With LDA, we obtain for HfCaO3 (R-3) (remark: doubtful: it includes the strain energy of another functional's geometry) a total energy with respect to the Imma structure of 10.59 meV per atom.